1. SrTiO3(001) (tetragonal, SrO-terminated), bare before adsorption of 9.9 HBr per nm², removal of one surface atom as SrBr2(g), 1.21 nm² surface cell: RPBE//r2SCAN+rVV10 (remark: not checked against measurements; a lower structure may exist; a rebuilt layer, which a real surface needn't reach; an upper bound) ΔE_rem (minimum over sites found, any ligands supplied by the surface) 2.33 eV
2. 2H-WS2 (P63/mmc) with Te on 6.25% of the S sites (2.3×10²¹ cm⁻³), bulk layered crystal, periodic array of neutral dopants, at the undoped r2SCAN+rVV10 lattice, no spin-orbit coupling: TASK on r2SCAN+rVV10 geometries (remark: not checked against measurements) K→H conduction valley energy at fraction 0.25 relative to the conduction band edge (undoped host) 0.022 eV, doping-induced change in the energy of the conduction valley at 0.25 of the way along K→H relative to the CBM 0.175 eV
3. S-site-doped 2H-MoS2 (P63/mmc) with an atomic ratio F/(S + F) of 2.08% (7.7×10²⁰ cm⁻³), bulk van der Waals crystal, ordered neutral dopants, lattice fixed at undoped-host r2SCAN+rVV10 values, m (Cs) site, without spin-orbit coupling: LAK on r2SCAN+rVV10 geometries (remark: not checked against measurements; another form is close in energy, and other methods may prefer it) M_tot per dopant 1 Bohr magnetons, on-site magnetic moment of fluorine 0.05 Bohr magnetons, magnetic moment on the atoms neighboring F 0.92 Bohr magnetons
4. bare (110) face of GaAs, O atom (bonded to O, and to 2 Ga of the surface) of intact adsorbed O2, surface concentration Γ = 0.74 nm⁻²: r2SCAN on r2SCAN+rVV10 geometries (remark: a bond of the surface opens; less sure, as electrons probably drifted into a level that the hole pulls down) atoms-in-molecules (AIM) charge on O with the core vacancy present and its charge counted -0.52 e, Bader electron gain ΔN of the adsorbate in response to core ionization (overestimates the transferred charge) 0.68
5. H transfer from adsorbed CH3CH2OH to the surface, leaving adsorbed CH2CH2OH, on Ir(111) already bearing 1.9 MeCp ligands per square nanometer, surface cell area 1.61 nm²: RPBE//rev-vdW-DF2 (remark: it binds differently on the clean surface; the clean surface's cell may differ in width) ΔE_TS relative to the clean surface (gas-phase reference for both) 0.60 eV
6. α-cristobalite SiO2(101) with 4.9 single silanols per nm², band of the bend of OH bonded to Si (mixed with the Si-O stretch of OH bonded to Si; 3 modes per cell) at the reacting site after the step O-H* + MoCl5 → O-MoCl4* + HCl, 1.6 nm² cell: PBEsol (remark: not checked against measurements; the product may have lower forms) IR band intensity per simulation cell (electric field along the surface normal) 82 km/mol
7. ZnInGaO4 (R3m), Ba on In's site, ordered model, charge -1, no free-carrier scattering, 1e20 defects/cm³, averaged over directions: r2SCAN + T-matrix and Boltzmann transport (remark: this method missed its lab check on dopants that give free carriers; the defect's scattering is probably a little low; the real, disordered material conducts heat much less well; probably a little high, from the phonon mesh) decrease in the lattice contribution to the thermal conductivity at 300 K 18 %, defect contribution to the thermal resistivity at 300 K 9.4 m K/kW
8. SiGe oxide etching by acid hydrolysis with H3O⁺(aq) (cluster Ge(OH)3-OSiH3, Ge-O bond broken), microsolvated by 6 extra waters, 1 mol/L etchant, associative route: r2SCAN-D4/SMD//B3LYP-D4 (remark: this method missed its lab check; probably too high, as the hydronium must stay beside the bond) free energy of the pre-reaction complex with respect to the isolated reactants at 25 °C 12.0 kJ mol⁻¹, first transition-state free energy referenced to the reactants at infinite separation (germanium–oxygen bond formation, 25 °C) 32.1 kJ mol⁻¹, relative free energy ΔG of the adduct IM1 at 25 °C (separated reactants taken as zero) 28.7 kJ mol⁻¹, Gibbs free energy of the second intermediate (adduct) relative to the separated reactants at 25 °C 35.3 kJ mol⁻¹, ΔG‡(TS3) relative to separated reactants (Ge–O scission + 2 H transfers, 25 °C) 36.7 kJ mol⁻¹, Gibbs free energy of the product complex relative to the separated reactants at 25 °C 18.2 kJ mol⁻¹
9. monoclinic gallium(III) oxide, substitutional Pd on the Ga site, direction-averaged, octahedral Ga position, defect charge +1, N_defect = 1 x 10^20 cm^-3, carrier scattering of phonons omitted: PBEsol (partly with r2SCAN force constants) + T-matrix and Boltzmann transport (remark: the same calculation in r2SCAN missed its lab check on dopants that give free carriers; the defect's scattering is probably a little low) κ_L (300 K, defect IFC perturbation only) 16.0 W/m-K
10. a-ZrO2 between two TiN(001) contacts (5.2 extra O/nm²), Zr atom (bonded to 6 O at 2.00 to 2.32 Å; 1.6 Å from the defect's centre; 5.4 Å into the amorphous ZrO2 from the electrode's outer plane) at an O vacancy (4.1 Å into the amorphous ZrO2 from the electrode's outer plane) in a stack: r2SCAN (remark: one small model of the interface; includes a wider rearrangement of the stack; atoms move off their sites; a lower structure may be missing) ground-state Bader charge of Zr 2.65 e
11. O vacancy near the interface between amorphous SiO2 and monolayer MoS2, SiO2 on top, 3.2 Å from interface 2 in a-SiO2, coordinated by 2 Si: r2SCAN+rVV10 (remark: one site in one model; one charge is only metastable; the same calculation in HSE06 missed its lab check) trap level E_t(+1/0) measured from E_V of the MoS2 monolayer -1.10 eV
12. the aqueous cleavage of the In-As bond of In(OH)2(H2O)-AsH2 (a cluster model of InAs) by water, no further explicit waters, etchant at 1 mol/L, hydrolysis: LC-ωPBE-D3(BJ)/SMD//B3LYP-D4 (remark: this method missed its lab check; includes the metal's uptake of water; the metal may hold too few waters) free energy of the pre-reaction complex with respect to the isolated reactants at 25 °C 6.4 kJ mol⁻¹, first-TS Gibbs energy measured from the separated reactants, 2 H transfers, 25 °C 100.5 kJ mol⁻¹, Gibbs energy of the reaction intermediate referenced to the infinitely separated reactants (bond still intact, nothing newly coordinated to the metal except water, 25 °C) 42.3 kJ mol⁻¹, Gibbs free energy of the product complex relative to the separated reactants at 25 °C 59.1 kJ mol⁻¹
13. H3O⁺-mediated acidic hydrolysis of the Si-H bond of SiH2(SiH3)-H in water (model of silicon), with 3 extra water molecules treated explicitly, 1 mol L⁻¹ etchant, direct pathway involving no adduct: PBE0-D3(BJ)/SMD//B3LYP-D4 (remark: this method missed its lab check; probably too high, as the hydronium must stay beside the bond) free energy of the pre-reaction complex with respect to the isolated reactants at 25 °C 30.5 kJ mol⁻¹, relative Gibbs free energy of the TS for Si–O formation, Si–H cleavage and 2 H transfers at 25 °C (separated reactants = 0) 127.0 kJ mol⁻¹
14. the reaction Ni(tmeda)Cl2* → Ni(tmeda)Cl* + Cl* on Ni/Si-terminated NiSi(111) precovered with 5.2 Cl per nm², 1.54 nm² cell, tmeda: tetramethylethylenediamine: harmonic transition-state theory on optB88-vdW//rev-vdW-DF2 (remark: the same calculation in rev-vdW-DF2 missed its lab check on clean surfaces' barriers; the layer rearranges into a higher form than its reference, and a lower one may exist; the search may have missed a lower arrangement of the layer; any barrier to entering the layer is left out; may be too fast, as any rise to the separated fragments isn't counted) log10 of the reactive sticking coefficient at 300 °C, neglecting site blocking by the layer 0.0
15. rutile germania (P4_2/mnm), substitutional Co on the Ge site, charge -2, spin 3/2, about D2h symmetry, nucleus: Ge with 6 O at 1.81 to 1.93 Å, 2.84 Å from the atom with the most spin, mean of 2 alike: r2SCAN on HSE06 geometries (remark: the isotropic part lacks core polarization) ⁷³Ge isotropic HF parameter a 3.29 MHz, ⁷³Ge axial hyperfine parameter b (defined by A∥ = a + 2b) -0.09 MHz
16. Ru(10-10) with 6.5 Cl/nm² on the terrace, etch step *RuO2Cl + *Cl → RuO2Cl2(g) (the Ru is an adatom, and takes Cl from the terrace), 0.92 nm² surface cell: RPBE//r2SCAN+rVV10 (remark: not checked against measurements; a higher saddle may lie on the way; its electronic state is in doubt; r2SCAN+rVV10's magnetism here may be an artefact; the saddle may be that of another motion) kinetic barrier 0.96 eV, overall barrier including desorption (largest rise from any state to a later one) 2.95 eV